Simulation summary

phosphorus at the Σ19 (331)[1-10] symmetric tilt grain boundary in face-centered cubic copper, best interstitial site found, one segregated atom per 1.11 nm² of boundary plane by DFT (r2SCAN) (remark: this method missed its lab check) => E_seg relative to a substitutional site in bulk Cu (negative if bound) -0.52 eV